DFT-r2SCAN run on amorphous multicomponent oxide with In, Ga and Zn cations in a mole ratio of 4:2:3, Zn atom (bonded to 5 O; to 4 O without the defect; 3.96 Å from the defect) at an O vacancy holding one H (charge +1; as H on metal; the missing O was bonded to 1 In, 1 Ga and 1 Zn; nearest metals Ga at 1.9 Å, Zn at 2.3 Å, In at 2.6 Å, Zn at 3.0 Å and In at 3.5 Å) (remark: such values missed their lab check; a learned potential made the glass) finished: C_Q (e²qQ/h) of ⁶⁷Zn = 18.9 MHz, EFG tensor asymmetry = 0.37
r²SCAN molecular dynamics run on Si3N4 (silicon nitride), N PKA, β-Si3N4 structure, on a threefold axis, bonded to 3 Si, 182-atom cell at 0 K, kicked along [0.03 -0.27 0.24 1], 41° from pointing at a bonded neighbour, on a line that passes 0.9 Å from the N atom 2.7 Å ahead, one trajectory after a recoil of 17.2 eV finished: E_kin of the PKA at 293.1 fs = 0.04 eV
DFT-r2SCAN run on alpha-gallium(III) nitride, tungsten interstitial defect (remark: this charge state isn't settled) finished: net atomic charge of W from Bader analysis, defect charge state +3 = 1.55 e
DFT-r2SCAN run on amorphous multicomponent oxide with In, Ga and Zn cations in a mole ratio of 1:1:4, Zn atom (bonded to 4 O; 3.98 Å from the defect) at an O vacancy holding two H (charge 0; as two H on metals; the missing O was bonded to 2 Ga and 1 Zn; nearest metals Zn at 1.9 Å, Ga at 1.9 Å, Ga at 2.1 Å, Ga at 3.0 Å and Ga at 3.1 Å) (remark: such values missed their lab check; a learned potential made the glass; includes a lasting rearrangement of the glass; the sign means little, as η is near 1) finished: C_Q (e²qQ/h) of ⁶⁷Zn = -11.3 MHz, EFG tensor asymmetry = 0.91